Computed values

Calculations on scheelite holmium arsenate with r²SCAN+rVV10 yield a vertical energy gap from the conduction band edge to the next band up of 1.74 eV, a smallest energy separation to the next band among states near the valence band maximum of 0.00 eV, a minimum eigenvalue of the hole effective-mass tensor of 2.57 m0, a hole effective mass in the heaviest direction of 8.08 m0, an energy separation between the VBM and the opposite-spin valence band edge of 0.00 eV and an energy separation between the highest and second-highest valence bands at the VBM k-point of 0.00 eV.